Computed values

With r2SCAN meta-GGA, we obtain for Mn2TaAl (P4/mmm) a net magnetic moment μ of 1.04 μ_B/atom.